transition-state theory on PBEsol with r2SCAN+rVV10's prefactor run on single adatom of W on Mo(110) with one quarter of its top-layer sites taken by Au (remark: not checked against measurements; the adatom is metastable, as it's lower once it enters or rearranges the surface; the added element's arrangement is assumed) finished: jump rate per path along the easiest diffusion direction at 25 °C = 8.3e-14 s⁻¹, jump rate per path along the easiest diffusion direction at 100 °C = 1.1e-08 s⁻¹, jump rate per path along the easiest diffusion direction at 250 °C = 0.0073 s⁻¹, jump rate per path along the easiest diffusion direction at 400 °C = 12 s⁻¹
transition-state theory on RPBE with rev-vdW-DF2's prefactor run on single Bi_ad on clean W2N(001) (β-Mo2N type, tetragonal) (remark: the same calculation in r2SCAN+rVV10 missed its lab check on barriers; the surface is metastable, as it has a lower form) finished: jump rate per path along the easiest diffusion direction at 25 °C = 1.5e-12 s⁻¹, jump rate per path along the easiest diffusion direction at 100 °C = 1.1e-07 s⁻¹, jump rate per path along the easiest diffusion direction at 250 °C = 0.041 s⁻¹, jump rate per path along the easiest diffusion direction at 400 °C = 49 s⁻¹
transition-state theory on RPBE with PBEsol's prefactor run on W adatom on V(110) (remark: the same calculation in r2SCAN+rVV10 missed its lab check on barriers; the slab's magnetism may be an artefact) finished: jump rate per path along the easiest diffusion direction at 25 °C = 4.3e+06 s⁻¹, jump rate per path along the easiest diffusion direction at 100 °C = 5.7e+07 s⁻¹, jump rate per path along the easiest diffusion direction at 250 °C = 1.1e+09 s⁻¹, jump rate per path along the easiest diffusion direction at 400 °C = 5.4e+09 s⁻¹
transition-state theory on RPBE with r2SCAN+rVV10's prefactor run on a single Au adatom on Cu(111) under 3% of biaxial tension (remark: not checked against measurements; only a scale, as the barrier is under 3 kT) finished: jump rate per path along the easiest diffusion direction at 25 °C = 7.5e+10 s⁻¹, jump rate per path along the easiest diffusion direction at 100 °C = 1.3e+11 s⁻¹, jump rate per path along the easiest diffusion direction at 250 °C = 2.5e+11 s⁻¹, jump rate per path along the easiest diffusion direction at 400 °C = 3.6e+11 s⁻¹
transition-state theory on HSE06//r2SCAN+rVV10 with r2SCAN+rVV10's prefactor run on a single Cu adatom on bare anatase TiO2(101) (remark: the same calculation in r2SCAN+rVV10 missed its lab check on barriers; the program warned about an electronic state) finished: jump rate per path along the easiest diffusion direction at 25 °C = 2.4e-05 s⁻¹, jump rate per path along the easiest diffusion direction at 100 °C = 0.062 s⁻¹, jump rate per path along the easiest diffusion direction at 250 °C = 480 s⁻¹, jump rate per path along the easiest diffusion direction at 400 °C = 68000 s⁻¹
transition-state theory on RPBE run on Mg adatom on Ni(100) (remark: the same calculation in r2SCAN+rVV10 missed its lab check on barriers) finished: jump rate per path along the easiest diffusion direction at 25 °C = 1.6e+07 s⁻¹, jump rate per path along the easiest diffusion direction at 100 °C = 2e+08 s⁻¹, jump rate per path along the easiest diffusion direction at 250 °C = 3.5e+09 s⁻¹, jump rate per path along the easiest diffusion direction at 400 °C = 1.7e+10 s⁻¹
transition-state theory on r2SCAN+rVV10 with PBEsol's prefactor run on single adatom of W on Ta(110) with one quarter of its top-layer sites taken by Mn (remark: not checked against measurements; the clean slab's structure differs between functionals; the added element's arrangement is assumed) finished: jump rate per path along the easiest diffusion direction at 25 °C = 2.4e-14 s⁻¹, jump rate per path along the easiest diffusion direction at 100 °C = 4.2e-09 s⁻¹, jump rate per path along the easiest diffusion direction at 250 °C = 0.0040 s⁻¹, jump rate per path along the easiest diffusion direction at 400 °C = 8.3 s⁻¹
transition-state theory on rev-vdW-DF2 with r2SCAN+rVV10's prefactor run on isolated Ga atom on a single WS2 layer (remark: the same calculation in r2SCAN+rVV10 missed its lab check on barriers) finished: jump rate per path along the easiest diffusion direction at 25 °C = 2.5e+10 s⁻¹, jump rate per path along the easiest diffusion direction at 100 °C = 5.7e+10 s⁻¹
transition-state theory on rev-vdW-DF2 with r2SCAN+rVV10's prefactor run on Pt adatom on bare TaC(100) (remark: the same calculation in r2SCAN+rVV10 missed its lab check on barriers) finished: jump rate per path along the easiest diffusion direction at 25 °C = 570000 s⁻¹, jump rate per path along the easiest diffusion direction at 100 °C = 1e+07 s⁻¹, jump rate per path along the easiest diffusion direction at 250 °C = 2.9e+08 s⁻¹, jump rate per path along the easiest diffusion direction at 400 °C = 1.8e+09 s⁻¹
transition-state theory on RPBE with r2SCAN+rVV10's prefactor run on single Al adatom on Ru(0001) with both in-plane lattice constants reduced by 1.5% (remark: not checked against measurements) finished: jump rate per path along the easiest diffusion direction at 25 °C = 1.3e+10 s⁻¹, jump rate per path along the easiest diffusion direction at 100 °C = 4.1e+10 s⁻¹, jump rate per path along the easiest diffusion direction at 250 °C = 1.5e+11 s⁻¹
transition-state theory on PBEsol with r2SCAN+rVV10's prefactor run on single adatom of Mo on Al(111) with one quarter of its top-layer sites taken by Mg (remark: not checked against measurements; the adatom is metastable, as it's lower once it enters or rearranges the surface; functionals disagree on its spin; the added element's arrangement is assumed) finished: jump rate per path along the easiest diffusion direction at 25 °C = 46 s⁻¹, jump rate per path along the easiest diffusion direction at 100 °C = 6800 s⁻¹, jump rate per path along the easiest diffusion direction at 250 °C = 2e+06 s⁻¹, jump rate per path along the easiest diffusion direction at 400 °C = 4.8e+07 s⁻¹
transition-state theory on RPBE with r2SCAN+rVV10's prefactor run on Nb adatom on bare TiC(100) (remark: the same calculation in r2SCAN+rVV10 missed its lab check on barriers) finished: jump rate per path along the easiest diffusion direction at 25 °C = 0.0010 s⁻¹, jump rate per path along the easiest diffusion direction at 100 °C = 1.8 s⁻¹, jump rate per path along the easiest diffusion direction at 250 °C = 8900 s⁻¹, jump rate per path along the easiest diffusion direction at 400 °C = 1e+06 s⁻¹
transition-state theory on PBEsol run on Ag adatom on Hf(0001) (remark: the same calculation in r2SCAN+rVV10 missed its lab check on barriers; only a scale, as the barrier is under 3 kT) finished: jump rate per path along the easiest diffusion direction at 250 °C = 1.2e+11 s⁻¹, jump rate per path along the easiest diffusion direction at 400 °C = 2.1e+11 s⁻¹
transition-state theory on PBEsol with r2SCAN+rVV10's prefactor run on single Mn adatom on Au(111) with both in-plane lattice constants reduced by 1.5% (remark: not checked against measurements) finished: jump rate per path along the easiest diffusion direction at 25 °C = 9.5e+10 s⁻¹
transition-state theory on rev-vdW-DF2 with r2SCAN+rVV10's prefactor run on Mg adatom on bare ZrN(100) (remark: the same calculation in r2SCAN+rVV10 missed its lab check on barriers; the program warned about an electronic state) finished: jump rate per path along the easiest diffusion direction at 25 °C = 7.2e+06 s⁻¹, jump rate per path along the easiest diffusion direction at 100 °C = 1.2e+08 s⁻¹, jump rate per path along the easiest diffusion direction at 250 °C = 2.9e+09 s⁻¹, jump rate per path along the easiest diffusion direction at 400 °C = 1.7e+10 s⁻¹
transition-state theory on rev-vdW-DF2 with r2SCAN+rVV10's prefactor run on adsorbed Sn monomer on ML 1T-HfS2 (remark: the same calculation in r2SCAN+rVV10 missed its lab check on barriers) finished: jump rate per path along the easiest diffusion direction at 25 °C = 710000 s⁻¹, jump rate per path along the easiest diffusion direction at 100 °C = 1.6e+07 s⁻¹, jump rate per path along the easiest diffusion direction at 250 °C = 5.4e+08 s⁻¹, jump rate per path along the easiest diffusion direction at 400 °C = 3.8e+09 s⁻¹
transition-state theory on rev-vdW-DF2 with r2SCAN+rVV10's prefactor run on Au adatom on bare InP(110) (remark: the same calculation in r2SCAN+rVV10 missed its lab check on barriers; only a scale, as the barrier is under 3 kT) finished: jump rate per path along the easiest diffusion direction at 250 °C = 9.4e+10 s⁻¹, jump rate per path along the easiest diffusion direction at 400 °C = 1.7e+11 s⁻¹
transition-state theory on rev-vdW-DF2 with r2SCAN+rVV10's prefactor run on isolated Ag adatom on F-passivated Si(111) with one F per top-layer Si atom (remark: the same calculation in r2SCAN+rVV10 missed its lab check on barriers; an idealized termination; only a scale, as the barrier is under 3 kT) finished: jump rate per path along the easiest diffusion direction at 250 °C = 1.6e+11 s⁻¹, jump rate per path along the easiest diffusion direction at 400 °C = 2.6e+11 s⁻¹
transition-state theory on rev-vdW-DF2 with r2SCAN+rVV10's prefactor run on isolated Ga atom on a single MoTe2 layer (remark: the same calculation in r2SCAN+rVV10 missed its lab check on barriers; only a scale, as the barrier is under 3 kT) finished: jump rate per path along the easiest diffusion direction at 400 °C = 4.6e+11 s⁻¹
transition-state theory on PBEsol with r2SCAN+rVV10's prefactor run on a single N adatom on Ag(100) (remark: the same calculation in r2SCAN+rVV10 missed its lab check on barriers) finished: jump rate per path along the easiest diffusion direction at 25 °C = 1.3e-06 s⁻¹, jump rate per path along the easiest diffusion direction at 100 °C = 0.0073 s⁻¹, jump rate per path along the easiest diffusion direction at 250 °C = 130 s⁻¹, jump rate per path along the easiest diffusion direction at 400 °C = 31000 s⁻¹
transition-state theory on RPBE with r2SCAN+rVV10's prefactor run on N adatom on Pt(100) (remark: the same calculation in r2SCAN+rVV10 missed its lab check on barriers) finished: jump rate per path along the easiest diffusion direction at 25 °C = 2.6e+08 s⁻¹, jump rate per path along the easiest diffusion direction at 100 °C = 2.1e+09 s⁻¹, jump rate per path along the easiest diffusion direction at 250 °C = 2.3e+10 s⁻¹, jump rate per path along the easiest diffusion direction at 400 °C = 8.8e+10 s⁻¹
transition-state theory on PBEsol run on lone Au atom adsorbed on Rh(111) with both in-plane lattice constants expanded by 3% (remark: not checked against measurements; only a scale, as the barrier is under 3 kT) finished: jump rate per path along the easiest diffusion direction at 400 °C = 9.4e+10 s⁻¹
transition-state theory on HSE06//r2SCAN+rVV10 with r2SCAN+rVV10's prefactor run on adsorbed Na monomer on ML 1T-SnS2 (remark: the same calculation in r2SCAN+rVV10 missed its lab check on barriers; the program warned about an electronic state; may depend on the cell and k-mesh; only a scale, as the barrier is under 3 kT) finished: jump rate per path along the easiest diffusion direction at 250 °C = 2.1e+11 s⁻¹, jump rate per path along the easiest diffusion direction at 400 °C = 3.7e+11 s⁻¹
transition-state theory on RPBE with PBEsol's prefactor run on B adatom on Pd(111) (remark: the same calculation in r2SCAN+rVV10 missed its lab check on barriers; the slab's magnetism may be an artefact) finished: jump rate per path along the easiest diffusion direction at 25 °C = 6.9e+07 s⁻¹, jump rate per path along the easiest diffusion direction at 100 °C = 7.7e+08 s⁻¹, jump rate per path along the easiest diffusion direction at 250 °C = 1.2e+10 s⁻¹, jump rate per path along the easiest diffusion direction at 400 °C = 5.7e+10 s⁻¹